Computed values

r2SCAN gives CrNiAs [Pnma] a Cr-3d N(EF) per eV per Cr atom of 0.25, a Ni-3d N(EF) per eV per Ni atom of 0.18, an As-4s N(EF) per eV per As atom of 0.017 and an As-4p N(EF) per eV per As atom of 0.11. r2SCAN gives orthorhombic Mg5InGa6 [Immm] an interband imaginary permittivity ε″ at 3 eV of 9.9 and an interband imaginary permittivity ε″ at 5 eV of 1.8. r²SCAN shifted to the HSE06 gap gives Na3IrO4 [Cmmm] a calculated absorption onset energy minus bandgap of 0.21 eV, an E_onset (direct absorption, α = 10/μm) of 2.67 eV, an α_dir(589 nm) of 0.00 per μm and a maximum theoretical PV efficiency for a 0.5-micrometer-thick absorber (direct absorption only) of 10.8 %. r²SCAN+rVV10 shifted to the HSE06 gap predicts that rhombohedral YAgTeS [R-3m] has a static refractive index n(0) of 2.81, an optical permittivity ε_opt of 7.92, a refractive index at 589 nm of 3.13, a Δn(λ → ∞) of 0.079, a refractive-index anisotropy at 589 nm of 0.085 and an E_onset (direct absorption, α = 1/μm) of 2.73 eV. r2SCAN predicts that tetragonal Nb2WGa2 [P4/mbm] has a C_abs/V of a small sphere in water (400–700 nm) of 11 μm²/μm³ and a C_abs/V of a small sphere in water (700–1350 nm) of 5.1 μm²/μm³. r2SCAN predicts that rhombohedral Sr3CaRhO6 [R-3c] has a Rh 4d orbital occupancy per atom of 7.0, an occupied Rh 4d band center relative to the valence band maximum of -3.41 eV, an O 2p orbital occupancy per atom of 5.2 and an occupied O 2p band center relative to the valence band maximum of -2.70 eV. r2SCAN gives orthorhombic La4Ni3Sn [Pmm2] a heat of formation of -0.39 eV atom⁻¹. r²SCAN+U predicts that triclinic Zn2Mn(PO4)2 [P-1] has a shear modulus G of 38.7 GPa, a Young modulus of 101 GPa, a negative ratio of transverse to axial strain of 0.31, a density of 4.20 g/cm3, a bulk modulus B of 85.4 GPa and a universal elastic anisotropy (AU) of 1.5. r²SCAN+rVV10 shifted to the HSE06 gap gives rhombohedral Sn3PoS8 [R-3m] a calculated absorption onset energy minus bandgap of 1.03 eV, an E_onset (direct absorption, α = 10/μm) of 2.53 eV, an α_dir(589 nm) of 0.00 per μm and a maximum theoretical PV efficiency for a 0.5-micrometer-thick absorber (direct absorption only) of 6.9 %. r2SCAN predicts that hexagonal FeNi6Zn2 [P-62m] has a heat of formation of -0.05 eV atom⁻¹. r2SCAN gives tetragonal Ca3NpN4 [I4/mmm] an average electron effective mass of 4.40 m0. r²SCAN+rVV10 gives Cs6AlSb3 [P21/m] a Vzz(Al) of 4.40 ×10²¹ V/m², an asymmetry parameter η of the Al EFG tensor of 0.13, an Al quadrupolar coupling constant CQ (absolute value) of 15.6 MHz and a highest Al NQR frequency of 4.66 MHz.